DFT results

## CuAgGe4N6 [Amm2]
r²SCAN+rVV10 results
density of states within about 0.4 eV of the Fermi energy: 0.381 states/eV per atom

## orthorhombic BaCaMg4As4 [Cmme, #67]
LDA results
electron effective mass m*: 0.26 m0